At the LDA level, Sc4SbTe3 in Cmmm shows a repulsive spin-fluctuation interaction strength μs of 0.16.